Simulation summary

Q: What does WC give for Na8Rb2Cs2AsP3 (Fmm2) (remark: doubtful: it includes the strain energy of another functional's geometry)?
A: The formation energy is -0.31 eV per atom.

Q: What does r²SCAN+SOC give for the Cu2RuSc8 (110) surface (C2/m) (4.5 Å slab)?
A: The work function is 2.98 eV.

Task: estimate the HSE03 result for the (10-10) surface of RbAgF2 (R-3m) (3.5 Å film).
Answer: calculated band gap 3.31 eV

Task: estimate the r²SCAN+rVV10 result for Ni5Pt3Si4 (I-42m).
Answer: formation energy -0.54 eV per atom

Q: What does PET-OMAD-S (machine-learned potential) give for a neutral Zr vacancy defect (site 5 of 5) in NbZr5HfN7 (R3m) (42-atom supercell, referenced to the pure elements)?
A: The formation energy is 3.27 eV.

Task: estimate the LDA result for ordered Si0.25Ge8.75C (R3m).
Answer: density of states within about 0.4 eV of the Fermi level 0.085 states/eV per atom

Task: estimate the MACE-MPA-0 (machine-learned potential) result for neutral antisite Mo on the W sublattice (site 1 of 2) in ordered W0.8Mo0.2Si2 (Immm) (30-atom supercell, referenced to the pure elements).
Answer: formation energy -0.39 eV

Task: estimate the SG4 result for an Al atom occupying a Ge lattice site in Rh5Mg2B2Ge (P4/mbm) (1 in every 4 substituted).
Answer: density of states within about 0.4 eV of the Fermi level 0.239 states/eV per atom

Task: estimate the TM result for AgSrBa3 (Pm-3m) (remark: doubtful: it includes the strain energy of another functional's geometry).
Answer: formation energy 0.02 eV per atom

Task: estimate the GGA-PBEsol result for In2RhMg (Cmcm).
Answer: formation energy -0.35 eV per atom

Task: estimate the MACE-MPA-0 (machine-learned potential) result for Sr3CaY2O6 (Cm).
Answer: bulk modulus 74 GPa

Task: estimate the PET-OMat-S (machine-learned potential) result for Mn5VNb4 (P4/mmm).
Answer: elastic constant C44 65.56 GPa, Poisson's ratio (Hill average) 0.314, longitudinal speed of sound in a polycrystal 6.261 km/s, transverse speed of sound in a polycrystal 3.260 km/s and elastic Debye temperature 450.7 K

Task: estimate the GGA-PBEsol result for SnInAg6 (P-6m2).
Answer: density of states within about 0.4 eV of the Fermi level 0.284 states/eV per atom

Task: estimate the HSE result for Hf4CaSr3O12 (Pm).
Answer: calculated widest gap near the Fermi level 5.903 eV and calculated gap between filled and empty levels 5.903 eV

Task: estimate the LAK result for AlB7Sb8 (Imm2).
Answer: electron effective mass 0.24 electron masses

Task: estimate the r²SCAN+rVV10 result for an Y atom occupying a Zr lattice site in C15 Cr2Zr (Fd-3m) (1 in every 8 substituted) (remark: doubtful: the average over energy may be far from the value at the Fermi level itself, and can even change the other way).
Answer: density of states within about 0.4 eV of the Fermi level 0.890 states/eV per atom